formula; space group; theory; calculated widest gap near the Fermi level [eV]; calculated gap between filled and empty levels [eV]
SnSi₁₁; Pm; HSEsol; 0.731; 0.731